Computed values

Task: estimate the LDA result for Li2S3Si (Imm2).
Answer: cell volume per atom 18.4 Å³ per atom

Q: What does r²SCAN give for CrF6Sb (R-3) (remark: doubtful: two programs disagree under PBEsol)?
A: The lattice parameter along the a axis is 5.268 angstrom and the c-axis lattice parameter is 14.39 angstrom.